When the reaction O-H* + Mg(EtCp)2 → O-Mg(EtCp)* + EtCpH (first ligand exchange) on α-Al2O3(0001) bearing 15.3 bridging OH per nm² (hydroxylated) (1.37 nm² cell) is calculated with transition-state theory on HSE06-D3(BJ)//r²SCAN+rVV10 (remark: r2SCAN+rVV10 missed its lab check on barriers), the base-10 logarithm of the forward reaction rate constant (s⁻¹) from the adsorbed complex at 100 °C is 1.5, the base-10 logarithm of the forward reaction rate constant (s⁻¹) from the adsorbed complex at 200 °C is 4.0, the base-10 logarithm of the forward reaction rate constant (s⁻¹) from the adsorbed complex at 300 °C is 5.6 and the base-10 logarithm of the forward reaction rate constant (s⁻¹) from the adsorbed complex at 400 °C is 6.7. We ran RPBE//r²SCAN+rVV10 on the reaction Zn* + 2 F* + 2 PEt3(g) → Zn vacancy + ZnF2(PEt3)2(g) at a top Zn atom (originally bonded to 5 F) on ZnF2 (110) surface (1.65 nm² cell) (remark: not checked against measurements) and found that its overall reaction energy per removed atom is 0.62 eV. We ran RPBE on r²SCAN+rVV10 geometries on the short-circuited Ir/o-Hf0.5Zr0.5O2/Ir heterostructure (polar Pca2_1 phase, all layers (111)-oriented) (6 cation planes thick, ordered alloy, fcc Ir strained to fit the film, abrupt single-domain model, polarization counted from cubic fluorite, with 1/2 O added and 1/2 H added for each outermost cation at its top interface, polarized toward the top interface) (remark: not checked against measurements) and found that its E⊥ in the film (normal to the film plane, negative if opposing P) is 4.2 MV/cm. We ran r²SCAN on Cd on Ga's site next to a vacancy of P in zinc-blende GaP (F-43m) (charge 0, atom: P with 3 Ga at 2.33 to 2.36 Å and 1 Cd at 2.65 Å, 2.6 Å from the defect) and found that its net Bader charge on P in the ground state is -0.79 e and its defect-induced change in the Bader charge on phosphorus is 0.01 e. We ran binary-encounter-Bethe (BEB) theory on Hartree-Fock orbitals with an ωB97M-V threshold on gaseous Cr(C6H6) (name: (benzene)chromium) (remark: not checked against measurements) and found that its total electron impact ionisation cross-section at 8 eV is 1.67 Å², its total electron impact ionisation cross-section at 10 eV is 2.66 Å², its total electron impact ionisation cross-section at 12 eV is 3.80 Å², its total electron impact ionisation cross-section at 15 eV is 5.44 Å², its total electron impact ionisation cross-section at 20 eV is 8.31 Å² and its total electron impact ionisation cross-section at 30 eV is 12.6 Å². When Si3Ge (P-4m2) with B on 1.04% of the Si sites (3.8×10²⁰ cm⁻³) (ordered alloy, periodic array of neutral dopants, site beside 4 Si, at the undoped r2SCAN lattice, site symmetry -42m, no spin-orbit coupling) is calculated with HSE06 on r²SCAN geometries (remark: not checked against measurements; another form is close in energy, and other methods may prefer it), the hole–dopant scattering potential (rms matrix element × cell volume) for states 0.49 Å⁻¹ apart and 0.25 eV from the band edge is 11 eV Å³. When an O atom (bonded to 1 In and 2 Ga; 3.28 Å from the defect) at an O vacancy holding one H (charge -1; as H on metal; the missing O was bonded to 2 Ga and 1 Zn; nearest metals Zn at 1.6 Å, Ga at 1.7 Å, Ga at 1.9 Å, Ga at 3.2 Å and Ga at 3.2 Å) in a-In–Ga–Zn–O with cation ratio In:Ga:Zn = 1:4:1 is calculated with HSE06 on r²SCAN geometries (remark: such values missed their lab check; a learned potential made the glass; metals trap two of the electrons, and in HSE06 such forms are almost never as stable as charge +1), the ¹⁷O quadrupole coupling constant (C_Q) is 5.47 MHz. We ran harmonic transition-state theory on rev-vdW-DF2 on H2O2* → 2 OH* on Cl-precovered Ir(111) (7.8 Cl/nm²) (1.03 nm² cell) (remark: this method missed its lab check on clean surfaces' barriers; the saddle has no imaginary mode on a rigid slab; the layer rearranges into a higher form than its reference, and a lower one may exist; the search may have missed a lower arrangement of the layer; any barrier to entering the layer is left out; the saddle is mainly another motion than the bond's breaking) and found that its log10 of the reactive uptake coefficient at 300 °C, excluding site blocking by the layer is -1.1. When ZrCl4 on InP(100) (2×2) with P dimers each bearing a single H (coverage 0.72 per nm², intact) is calculated with rev-vdW-DF2//r²SCAN+rVV10 (remark: not checked against measurements), the energy of adsorption, negative when adsorption is favorable is -1.09 eV. We ran r²SCAN on an O atom (bonded to 1 In and 3 Zn; 3.83 Å from the defect) at interstitial H (charge +1; as a hydroxyl; nearest metals Zn at 2.4 Å, In at 2.5 Å, Zn at 2.5 Å, In at 2.9 Å and Zn at 3.1 Å) in amorphous In-Zn oxide (In:Zn = 2:1) (remark: such values missed their lab check; a learned potential made the glass) and found that its ¹⁷O quadrupole coupling constant (C_Q) is 2.12 MHz and its EFG tensor asymmetry is 0.66. We ran r²SCAN on an In atom (bonded to 5 O and 1 H; to 5 O without the defect; 2.08 Å from the defect) at an O vacancy holding two H (charge 0; as two H on metals; the missing O was bonded to 3 In and 1 Zn; nearest metals In at 2.1 Å, In at 2.1 Å, Zn at 2.3 Å, In at 2.5 Å and Zn at 2.9 Å) in a-In–Ga–Zn–O with cation ratio In:Ga:Zn = 3:1:1 (remark: such values missed their lab check, which had only other elements; a learned potential made the glass) and found that its ¹¹⁵In NMR quadrupolar coupling parameter C_Q is -198 MHz and its EFG tensor asymmetry is 0.36. We ran HSE06 ΔSCF on r²SCAN+rVV10 geometries on a C atom (bonded to 3 H and Si, and to Al of the surface; one of 2 alike) of intact adsorbed SiMe3Cl on F-covered AlN(0001) (3 F per 4 topmost Al) (coverage 1.00 per nm²) (remark: not checked against measurements; the slab has an unscreened polarization field; at best metastable, as a reacted form is lower; a bond of the surface opens) and found that its ΔBE(C 1s) vs. C bonded to 3 H and 1 Si in Me3SiCl(g) is 0.69 eV. When the Ni_B defect in zinc-blende BN (charge -1, spin 1, about Cs symmetry, nucleus: B with 4 N at 1.49 to 1.59 Å, 2.56 Å from the atom with the most spin) is calculated with HSE (remark: in a test radical the isotropic part was over 25% off the all-electron value), the isotropic component of the boron-11 hyperfine interaction is 3.91 MHz and the ¹¹B anisotropic hyperfine constant b (A∥ = a + 2b) is 1.31 MHz. We ran HSE06 (partly with r²SCAN force constants) + T-matrix and Boltzmann transport on Hf on B's site in cubic BAs (F-43m) (charge -1, Hf relaxed off the site, like an interstitial beside a vacancy, no free-carrier scattering, 1e20 defects/cm³) (remark: the same calculation in r2SCAN missed its lab check on dopants that give free carriers; rough, as its electronic state depends on the k-points; rough, as a distortion around the defect is nearly unstable) and found that its mode-averaged phonon scattering rate at 1.5 THz due solely to defect-induced mass disorder is 1.6 ns⁻¹, its mode-averaged phonon scattering rate at 2 THz due solely to defect-induced mass disorder is 7.8 ns⁻¹, its mode-averaged phonon scattering rate at 3 THz due solely to defect-induced mass disorder is 200 ns⁻¹, its mode-averaged phonon scattering rate at 4 THz due solely to defect-induced mass disorder is 100 ns⁻¹, its mode-averaged phonon scattering rate at 6 THz due solely to defect-induced mass disorder is 41 ns⁻¹ and its mode-averaged phonon scattering rate at 8 THz due solely to defect-induced mass disorder is 67 ns⁻¹. When a Ge dangling bond backed by two O and one Ge near the GeO2/Ge(001) interface (model 2) (1.1 Å into the amorphous GeO2 from interface 1, total charge 0, reaction: Ge-H + H′2 → Ge-H′ + HH′) is calculated with r²SCAN+rVV10 + transition-state theory with a kT/h prefactor (remark: one path at one site in one model; not checked against measurements), the common logarithm of the forward rate coefficient in s⁻¹, with zero-point correction, at 125 °C is -21.2, the common logarithm of the forward rate coefficient in s⁻¹, with zero-point correction, at 400 °C is -7.0, the log10(k_reverse [s⁻¹]) at 125 °C, incl. ZPE is -14.6 and the log10(k_reverse [s⁻¹]) at 400 °C, incl. ZPE is -3.1. We ran HSE on Ga on As's site in zinc-blende GaAs (F-43m) (in its lowest form at each charge) (remark: the spin is unsure) and found that its ΔEf (q = 0) at a hydrostatic volume change ΔV/V0 = -1.5% is 58 meV, its ΔEf (q = 0) at a hydrostatic volume change ΔV/V0 = +1.5% is -63 meV, its change in defect formation energy at +2% biaxial strain in the (001) plane, most favorable orientation, charge state 0 is -137 meV, its change in defect formation energy at -1% strain under uniaxial stress along [110] for charge state 0, most favorable orientation is -25 meV and its change in defect formation energy at +1% strain under uniaxial stress along [110] for charge state 0, most favorable orientation is -49 meV. We ran r²SCAN+rVV10//rev-vdW-DF2 on O(ads) on Ru(10-15) predosed with O to 8.9 atoms per nm² (1.69 nm² cell) (remark: the same calculation in rev-vdW-DF2 missed its lab check on clean surfaces; the layer rearranges into a lower form than its reference; the search may have missed a lower arrangement of the layer; the clean surface's cell may differ in width) and found that its ΔΔE_ads vs. clean surface (positive = weaker binding) is 1.10 eV. When a C atom (in C8H21N2Si; bonded to 3 H and C; one of 4 alike) of reacted SiH2(NEt2)2 (split into C8H21N2Si (on N and Si) and H (on Si)) on bare β-Si3N4 (0001) surface (coverage 0.67 per nm²) is calculated with HSE06 ΔSCF on r²SCAN+rVV10 geometries (remark: its lab check passed, but had no case like this; the surface is metastable, as it has a lower form; other products may be lower), the C 1s binding energy (referenced to the vacuum level of the adsorbate-free surface, calibrated to one measured line) is 290.85 eV. We ran PBEsol on HSE06 geometries on the Tc_Sn defect in rutile SnO2 (No. 136) (charge 0, spin 3/2, about D2h symmetry, nucleus: Sn with 6 O at 2.06 to 2.07 Å, 3.71 Å from the atom with the most spin, mean of 4 alike, the higher in isotropic coupling's size of 2 such) and found that its spin density integrated over the atom's Voronoi cell is 0.004 electrons. When an In atom (neighbours O at 2.06, 2.06, 2.19 and 2.22 Å; H at 1.85 and 2.37 Å; nearest metal In at 3.12 Å; 1.85 Å from the defect) at an O vacancy holding two H (charge 0; as two H on metals; the missing O was bonded to 1 In, 1 Ga and 1 Zn; nearest metals Ga at 1.7 Å, Zn at 2.1 Å, In at 2.2 Å, Zn at 3.4 Å and Ga at 3.5 Å) in a-In–Ga–Zn–O with cation ratio In:Ga:Zn = 2:1:2 is calculated with HSE06 on r²SCAN geometries (remark: such values missed their lab check, which had only other elements; a learned potential made the glass), the ¹¹⁵In NMR quadrupolar coupling parameter C_Q is 407 MHz and the EFG tensor asymmetry is 0.47. When SiH3Cl* dissociation to SiH2Cl* and H* on C6H6-precovered (1.7 nm⁻²), Si-terminated C54-TiSi2(111) (1.82 nm² cell) is calculated with RPBE//rev-vdW-DF2 (remark: a pose with a barely broken bond is lower; an adsorbed state may be short-lived; the reactant is unbound in this method, so this means little), the activation energy from the adsorbed reactant is 0.10 eV. We ran a mean-field microkinetic model on rev-vdW-DF2 (worse than guessing on published processes) on thermal ALD of NiAl on Al/Ni-terminated NiAl(110) from Ni(dmap)2, then AlCl3, then H2 (doses: 10 Pa for 2 s then 100 Pa for 10 s then 100 Pa for 10 s, with 5 s purges, dmap: 1-dimethylamino-2-propoxide) (remark: this model missed its lab check; growth from the precursor alone may be false; the model has no sink for the precursor's carbon, so any that stays limits growth; saturation is unsure, as dense layers rebuild the surface; self-limited growth, off the film's composition, with solid Al2O3 favoured; growth that counts as self-limited may still rise with the dose) and found that its net per-cycle Al growth at 400 °C is 2.8 atoms/nm² and its net per-cycle Ni growth at 400 °C is 11 atoms/nm². When 4H-SiC (P63mc) with S on 1.56% of the C sites (7.6×10²⁰ cm⁻³) (periodic array of neutral dopants, site beside 4 Si (hexagonal), at the undoped r2SCAN lattice, site symmetry m, no spin-orbit coupling) is calculated with r²SCAN (remark: not checked against measurements; another form is close in energy, and other methods may prefer it), the theoretical mean height above the valence band edge of the impurity band in the forbidden gap is 2.07 eV, the theoretical bottom of the impurity band in the band gap, measured from the valence band maximum is 1.75 eV, the theoretical upper edge of the in-gap impurity band relative to the VBM is 2.20 eV, the occupancy of the in-gap impurity band is 100 %, the S-projected weight of the in-gap impurity band is 2 % and the contribution of the atoms neighboring S to the in-gap impurity band is 24 %. When an O atom (bonded to 3 In and 1 Zn; 3.51 Å from the defect) at an O vacancy holding one H (charge -1; as H on metal; the missing O was bonded to 4 In; nearest metals In at 1.7 Å, In at 2.4 Å, In at 2.4 Å, In at 2.8 Å and Zn at 3.4 Å) in amorphous In-Zn oxide (In:Zn = 5:1) is calculated with LAK on r²SCAN geometries (remark: such values missed their lab check; a learned potential made the glass; metals trap two of the electrons, and in HSE06 such forms are almost never as stable as charge +1), the ¹⁷O quadrupole coupling constant (C_Q) is -1.17 MHz.